First-principles data

bare Rh(111), ordered monolayer of the carboxylic acid C12H22O2 (R-COOH → RCOO* + ½ H2, R = undec-10-enyl)
functional: r²SCAN+rVV10 on rev-vdW-DF2 geometries
remark: not checked against measurements; a small difference, which magnifies errors
ΔE per added molecule (4.02 → 4.60 molecules/nm², ΔE < 0 favorable): -2.2 eV
ΔE per added molecule (4.60 → 5.36 molecules/nm², ΔE < 0 favorable): -1.1 eV

N vacancy near the interface of SiO2 on Si3N4 (model 2), depth 6.3 Å in a-Si₃N₄ from interface 2, site with 3 Si bonds, Fermi level at the a-Si₃N₄ valence-band maximum, referenced to N₂ molecules
functional: HSE06
remark: one site in one model; the defect moves or rebonds away from this site; not converged with the cell's size; not checked against measurements
defect formation energy in charge state -2: 9.88 eV
defect formation energy in charge state -3: 13.84 eV